formula  system  functional  remark  net areal density of Al atoms added per cycle at 100 °C [atoms/nm²]  net areal density of Ta atoms added per cycle at 100 °C [atoms/nm²]  net areal density of Al atoms added per cycle at 400 °C [atoms/nm²]  net areal density of Ta atoms added per cycle at 400 °C [atoms/nm²]
thermal ALD of Al3Ta on Al-terminated Al3Ta(110) from TaCp(CO)4, then AlI3, then H2  doses: 10 Pa for 2 s then 100 Pa for 10 s then 100 Pa for 10 s, with 5 s purges  a mean-field microkinetic model on optB88-vdW//rev-vdW-DF2 (worse than guessing on published processes)  this model missed its lab check; the model has no sink for the precursor's carbon, so any that stays limits growth; no growth of Al3Ta, with solid TaC favoured; that may be false, as this functional puts deposition too far uphill  0.00  0.00  0.00  0.00